[rSCAN] Hf3TiCN3 in No. 99, niobium on the hafnium site (next to 4 C and 2 N), Nb doping level: 8.33%: density of states within about 0.4 eV of the Fermi energy = 0.304 states/eV per atom